First-principles data

1. BiLuO6Sr2 in C2/m, Bi_Sr[0], 30-atom cell: HSE06 hybrid DFT computed ε(lowest unoccupied) − ε(highest occupied) 0.000 eV
2. SSb3Te2 in P-3m1: HISS (remark: doubtful: the k-points may have missed a band edge, or a crossing of bands) computed ε(lowest unoccupied) − ε(highest occupied) 0.144 eV
3. Hg7ZnAsTe7 in P1, close pair: r2SCAN meta-GGA computed ε(lowest unoccupied) − ε(highest occupied) 0.000 eV
4. C2Ge5Si9 in Cm, Ga_Si (site 6 of 9), 1 in 27: SCAN+rVV10 computed ε(lowest unoccupied) − ε(highest occupied) 0.000 eV
5. CaO6V2 in C2/m, Sn_V, 1 in 6: TPSSh computed ε(lowest unoccupied) − ε(highest occupied) 1.896 eV, net μ_spin per cell 1 Bohr magnetons, maximum atom-resolved spin moment 0.736 Bohr magnetons
6. CdK2Sn in Cmcm, Sn_Cd[0], 32-atom cell: GGA-PBEsol (remark: doubtful: the moment doesn't fit the electron count, so bands are partly filled on this k-mesh) computed ε(lowest unoccupied) − ε(highest occupied) 0.000 eV
7. Cu3As2O8 in P-1, Bi substituting for As, 1 in 4: B3LYP (remark: not the ground state) computed ε(lowest unoccupied) − ε(highest occupied) 2.569 eV, net μ_spin per cell 6 Bohr magnetons, maximum atom-resolved spin moment 0.758 Bohr magnetons
8. Sc2Pd in Fd-3m, Ag substituting for Pd, 1 in 8: HISS computed ε(lowest unoccupied) − ε(highest occupied) 0.000 eV, net μ_spin per cell 1 Bohr magnetons, maximum atom-resolved spin moment 0.085 Bohr magnetons
9. Pb4S2SeTe in Pmm2: GGA-PBEsol computed ε(lowest unoccupied) − ε(highest occupied) 0.029 eV
10. In5GaAs3Sb3 in Cm: r2SCAN meta-GGA computed ε(lowest unoccupied) − ε(highest occupied) 0.000 eV
11. AlCoMn2 in F-43m, Sn_Co, 1 in 8: HSE06 hybrid DFT computed ε(lowest unoccupied) − ε(highest occupied) 0.000 eV
12. Cs3MnO3 in P1, Sr_Cs (5-fold site), 1 in 12: GW (G0W0@r²SCAN) computed ε(lowest unoccupied) − ε(highest occupied) 1.123 eV
13. Ga2AsSb in P1, neutral Sb-on-Ga antisite (site 4 of 4), 32-atom cell: DFT-LDA computed ε(lowest unoccupied) − ε(highest occupied) 0.000 eV
14. InGaAlAs3 in P3m1, neutral Al vacancy, 24-atom cell: GGA-PBEsol computed ε(lowest unoccupied) − ε(highest occupied) 0.000 eV
15. CdPb2SnTe4 in R3m: DFT-LDA computed ε(lowest unoccupied) − ε(highest occupied) 0.174 eV
16. Cu2HgSe4Sn in Pmn2_1, Pb_Sn, 1 in 4: GGA-PBEsol (remark: doubtful: the k-points may have missed a band edge, or a crossing of bands) computed ε(lowest unoccupied) − ε(highest occupied) 0.057 eV